Computed values

calcium pyrovanadate [C2/m, no. 12] was studied in DFT (r2SCAN), where its net magnetic moment equals 0.00 μB/atom. Within DFT (r2SCAN), SmZnGe [P6_3/mmc, no. 194] (remark: 4f moments left out) is found to have a net magnetic moment of 0.00 μB/atom.